Computed values

Q: What does transition-state theory on rev-vdW-DF2//r2SCAN+rVV10 give for tetrakis(dimethylamido)hafnium adsorbed on a full inhibitor layer of 1-octanethiol (bound by OctSH → C8H17S* + ½ H2; 6.1 per nm²) on clean tungsten (110) surface (cell footprint 1.48 nm², gas pressure set to 10 Pa) (remark: not checked against measurements; with estimated vibrations)?
A: The log10 of the equilibrium fractional coverage by the intact molecule at 250 °C, ignoring reactions is -11.9.

Q: What does transition-state theory on optB88-vdW//r2SCAN+rVV10 give for the reaction Al(iBu)3 → Al(iBu)2* + iBu* (Al(iBu)3 = triisobutylaluminium) at a full inhibitor layer of butanethiol (bound by BuSH → C4H9S* + ½ H2; 5.7 per nm²), less one molecule per cell, on clean ruthenium (0001) surface (cell footprint 1.57 nm², gas pressure set to 10 Pa) (remark: not checked against measurements; from a constrained structure, not a true saddle; with estimated vibrations)?
A: The log10[k(250 °C)/s⁻¹] for the adsorbed precursor state reacting is -28.8.

Q: What does transition-state theory on rev-vdW-DF2//r2SCAN+rVV10 give for the reaction N-H* + MoO2Cl2 → N-MoO2Cl* + HCl at a full inhibitor layer of butanethiol (bound by BuSH + NH2* → C4H9S* + NH3; 3.4 per nm²), less one molecule per cell, on Si(100)-(2×1) surface with one NH₂ and one H per dimer and all NH₂ groups aligned on one side of the row (cell footprint 1.18 nm², gas pressure set to 10 Pa) (remark: not checked against measurements; an unconfirmed saddle; with estimated vibrations)?
A: The Ea(from adsorbed state, 400 °C) in the Arrhenius rate law is 1.25 eV, the log10[k(400 °C)/s⁻¹] for the adsorbed precursor state reacting is 3.9 and the log10 of the reaction probability at 400 °C is -6.2.

Q: What does HSE06-D3(BJ)//r2SCAN+rVV10 give for the reaction Hf(NMe2)4 → HfC8H24N4(H)* (in which the surface's O-H bond parts, with what it took from the surface in brackets; Hf(NMe2)4 = tetrakis(dimethylamido)hafnium) at a full inhibitor layer of 1,2-ethanedithiol (bound by ethanedithiol + OH* → C2H5S2* + H2O; 3.3 per nm²) on amorphous HfO2 with 6.7 OH per nm² (1.19 nm² cell) (remark: not checked against measurements; one patch of a glass that a learned potential made; other bonds change too)?
A: The ΔE_rxn (separated reactants → adsorbed products) is -1.36 eV.

Q: What does transition-state theory on r2SCAN+rVV10 give for the reaction [C6H6N]* + AlCl3 → Cl* + [C6H6N]AlCl2 at a full inhibitor layer of aniline (bound by aniline → C6H6N* + ½ H2; 5.4 per nm²), less one molecule per cell, on clean copper (111) surface (cell footprint 1.48 nm², gas pressure set to 10 Pa) (remark: not checked against measurements; a lower path may exist; with estimated vibrations)?
A: The log10(r_net / s⁻¹) per site at 150 °C, competing reactions neglected is -1.0, the log10(r_net / s⁻¹) per site at 250 °C, competing reactions neglected is -0.7 and the log10(r_net / s⁻¹) per site at 350 °C, competing reactions neglected is -0.5.

Task: estimate the transition-state theory on HSE06-D3(BJ)//r2SCAN+rVV10 result for dicarbonyl(cyclopentadienyl)cobalt adsorbed on a full inhibitor layer of acetic acid (bound by AcOH + OH* → C2H3O2* + H2O; 0.7 per nm²) on methyl-functionalized amorphous SiO₂ (model of SiOCH) with 2.8 Si-CH₃/nm² and 1.4 OH/nm² (cell footprint 1.45 nm², gas pressure set to 10 Pa) (remark: not checked against measurements; one patch of a glass that a learned potential made; the slab may have a lower form; with estimated vibrations).
Answer: log10 of the equilibrium fractional coverage by the intact molecule at 250 °C, ignoring reactions -6.7

Task: estimate the transition-state theory on rev-vdW-DF2//r2SCAN+rVV10 result for the reaction HfCl4 → HfCl3* + Cl* at a full inhibitor layer of pyridine (bound by pyridine → C5H4N* + ½ H2; 5.2 per nm²) on bare c-TaN(100) (distorted) (cell footprint 1.54 nm², gas pressure set to 10 Pa) (remark: not checked against measurements; from a constrained structure, not a true saddle; its electronic state is in doubt; the ideal slab's distortion is peculiar to this cell; the product can fall back, so it assumes a further step that takes 1 s; the reference layer relaxed to a lower form; the top may be a constrained point on the way into the layer; with estimated vibrations).
Answer: log10(r_net / s⁻¹) per site at 150 °C, competing reactions neglected -35.2, log10(r_net / s⁻¹) per site at 250 °C, competing reactions neglected -31.2 and log10(r_net / s⁻¹) per site at 350 °C, competing reactions neglected -28.5

Task: estimate the r2SCAN+rVV10 result for the reaction N-H* + Ru(PhEt)(Et-chd) → N-Ru(PhEt)(Et-chd·H)* (Ru(PhEt)(Et-chd) = (1-ethyl-1,4-cyclohexadiene)(ethylbenzene)ruthenium) on a-Si₃N₄ surface at coverages of 4.3 nm⁻² for F and 4.3 nm⁻² for NH (lateral cell area: 1.16 nm²) (remark: not checked against measurements; its edge-sharing tetrahedra may be unusually reactive; one patch of a glass that a learned potential made; the path runs on past a lower product; the slab has a lower form).
Answer: ΔE_rxn (separated reactants → adsorbed products) 0.30 eV

Task: estimate the rev-vdW-DF2//r2SCAN+rVV10 result for the reaction [C4H3S]* + Mo(CO)6 → [C4H3S]Mo(CO)5* + CO at a full inhibitor layer of thiophene (bound by thiophene → C4H3S* + ½ H2; 3.9 per nm²) on bare TiN(100) surface (lateral cell area: 1.78 nm²) (remark: not checked against measurements).
Answer: ETS relative to the separated reactants 0.86 eV

Q: What does optB88-vdW//r2SCAN+rVV10 give for the reaction C4H9S* → C4H8 + SH* at a full inhibitor layer of butanethiol (bound by BuSH + OH* → C4H9S* + H2O; 5.7 per nm²) on wurtzite-type CoO(0001) surface with a bridging OH coverage of 5.7 nm⁻² (model of the native oxide of Co) (lateral cell area: 1.40 nm²) (remark: r2SCAN+rVV10 missed its lab check on layers' densities and losses; a lower path may exist; a structure isn't fully relaxed; this method nearly closes the oxide's gap)?
A: The activation energy (E_act) is 1.92 eV.

Task: estimate the transition-state theory on HSE06-D3(BJ)//r2SCAN+rVV10 result for the reaction HfCl4 → HfCl3* + Cl* at a full inhibitor layer of aniline (bound by aniline → C6H6N* + H*; 2.7 per nm²), less one molecule per cell, on bare amorphous Al2O3 (1.11 nm² cell, gas at 10 Pa) (remark: not checked against measurements; one patch of a glass that a learned potential made; the product can fall back, so it assumes a further step that takes 1 s; with estimated vibrations).
Answer: log10(r_net / s⁻¹) per site at 150 °C, competing reactions neglected -0.1, log10(r_net / s⁻¹) per site at 250 °C, competing reactions neglected 0.1 and log10(r_net / s⁻¹) per site at 350 °C, competing reactions neglected 0.1

Q: What does transition-state theory on r2SCAN+rVV10 give for tetrakis(tert-butoxo)hafnium adsorbed on 4H-SiC(0001), with one H on each top Si atom (1.56 nm² cell) (remark: not checked against measurements; on the hexagonally stacked one of this polytype's two terraces)?
A: The log10 of the first-order rate constant for molecular desorption in s⁻¹ at 150 °C is 11.9.

Q: What does transition-state theory on optB88-vdW//r2SCAN+rVV10 give for bis(ethylcyclopentadienyl)ruthenium adsorbed on a full inhibitor layer of acetic acid (bound by AcOH + OH* → C2H3O2* + H2O; 4.1 per nm²), less one molecule per cell, on amorphous MoO3 with 4.1 OH per nm² (a model of molybdenum's native oxide) (1.46 nm² cell, gas at 10 Pa) (remark: not checked against measurements; a structure isn't fully relaxed; one patch of a glass that a learned potential made; the reference layer relaxed to a lower form; with estimated vibrations)?
A: The log10 of the equilibrium fractional coverage by the intact molecule at 250 °C, ignoring reactions is -5.5.

Q: What does transition-state theory on ωB97M-V//r2SCAN+rVV10 give for (benzene)(1,3-cyclohexadiene)ruthenium adsorbed on hydroxylated (1̄11) surface of monoclinic ZrO₂, with 4.5 bridging OH groups per nm² (lateral cell area: 1.33 nm²) (remark: not checked against measurements)?
A: The Arrhenius parameter Ea of molecular desorption at 250 °C is 0.99 eV, the log10 of the first-order rate constant for molecular desorption in s⁻¹ at 150 °C is 6.2, the log10 of the first-order rate constant for molecular desorption in s⁻¹ at 250 °C is 8.5, the log10 of the first-order rate constant for molecular desorption in s⁻¹ at 350 °C is 10.0 and the log10 of the first-order rate constant for molecular desorption in s⁻¹ at 450 °C is 11.1.

Q: What does transition-state theory on optB88-vdW//r2SCAN+rVV10 give for the reaction Ru(acac)2* + H2 → RuH(acac)* + Hacac on amorphous Ta2O5 with 4.7 OH per nm², carrying the product of O-H* + Ru(acac)3 → O-Ru(acac)2* + Hacac (cell footprint 1.27 nm², gas pressure set to 10 Pa) (remark: not checked against measurements; a higher saddle may lie on the way; a structure isn't fully relaxed; an unconfirmed saddle; from a constrained structure, not a true saddle; one patch of a glass that a learned potential made; the slab has a lower form)?
A: The log10 of the reaction probability at 250 °C is -11.2.

Q: What does transition-state theory on rev-vdW-DF2//r2SCAN+rVV10 give for the reaction Co(C5H5)* + H2 → CoH(C5H5)* + H* (with that H on an atom that held the fragment) on Cu2O(100) with 5.6 bridging OH per nm² (a model of copper's native oxide), carrying the product of O-H* + CoCp2 → O-Co(C5H5)* + CpH (cell footprint 1.43 nm², gas pressure set to 10 Pa) (remark: not checked against measurements; a spin crossing wasn't calculated; the precursor's own reaction is doubtful)?
A: The log10 of the reverse rate constant in s⁻¹ at 250 °C is 1.6.